Calculated properties

HSE06 run on AlN, Sb(N) defect, charge +2, spin 1, about Cs symmetry, nucleus: Sb with 4 Al at 2.44 to 2.56 Å, part of the defect and with the most spin finished: ¹²¹Sb nuclear quadrupole coupling constant = 822 MHz, asymmetry of the EFG tensor = 0.07, spin density integrated over the atom's Voronoi cell = 0.879 electrons, l = 0 projected spin population in the atom's PAW sphere = 0.017 electrons, p-projected spin magnetization within the atom's PAW sphere = 0.663 electrons, Nd↑ − Nd↓ in the atom's PAW sphere = 0.006 electrons
PBEsol on HSE06 geometries run on zircon-type HfSiO₄, Sb(Hf) defect, charge 0, spin 1/2, about D2d symmetry, nucleus: Sb with 8 O at 2.15 to 2.32 Å, part of the defect and with the most spin (remark: this charge is never the stable one) finished: ¹²¹Sb nuclear quadrupole coupling constant = -44.5 MHz, spin density integrated over the atom's Voronoi cell = 0.319 electrons
PBEsol on HSE06 geometries run on hexagonal La2O3 (P-3m1), Sb on La's site, charge -1, spin 1/2, about Cs symmetry, nucleus: Sb with 3 O at 2.04 to 2.17 Å, part of the defect and with the most spin (remark: this charge is never the stable one) finished: ¹²¹Sb nuclear quadrupole coupling constant = 490 MHz, spin density integrated over the atom's Voronoi cell = 0.413 electrons